First-principles data

Crystal; Symmetry; Theory; Result
Ba2CdCl6; P21/c; r2SCAN+rVV10; "electron mass (along b) 0.62 m_e; electron mass (at 15° from c) 0.65 m_e; electron mass (at 15° from the normal to the bc plane) 0.74 m_e"
CaSrNF; R3m; r²SCAN; "electron mass (in the ab plane) 0.42 m_e; electron mass (along c) 0.50 m_e"
Ba2MgSi2O7; P-421m; r²SCAN; "electron mass (in the ab plane) 0.47 m_e; electron mass (along c) 0.57 m_e"
ZrLi2GeS4; P2/m; r²SCAN; "electron mass (along b) 0.30 m_e; electron mass (along [101]) 0.66 m_e; electron mass (along [10−1]) 6.5 m_e"
CuNa2CsO2; I4/mmm; r²SCAN; "electron mass (in the ab plane) 0.59 m_e; electron mass (along c) 0.85 m_e"
TcPbO4F; C2/m; r2SCAN+rVV10; "electron mass (at 12° from [10−1]) 1.2 m_e; electron mass (at 5° from [101]) 3.3 m_e; electron mass (along b) 4.4 m_e"
C8H22I6N2Sn2; C2/c; r2SCAN+rVV10; electron mass (along c) 0.49 m_e
Ge2VBr6; C2/m; r2SCAN+U+rVV10; "electron mass (along b) 0.36 m_e; electron mass (at 28° from [101]) 0.59 m_e; electron mass (at 13° from [10−1]) 4.9 m_e"
Ce2SF4; R-3m; r2SCAN+U; electron mass (along c) 28 m_e
AlPSe3S; P1; r2SCAN+rVV10; "electron mass (at 12° from the normal to the ab plane) 0.50 m_e; electron mass (at 20° from a) 0.76 m_e; electron mass (at 20° from b) 0.81 m_e"
hübnerite (manganese(II) tungstate); -; r2SCAN+U; "electron mass (along b) 2.0 m_e; electron mass (at 8° from the normal to the ab plane) 4.7 m_e; electron mass (at 8° from a) 12 m_e"
monoclinic Cr2NaK3O8; -; r²SCAN; "electron mass (along a) 4.6 m_e; electron mass (along b) 5.0 m_e"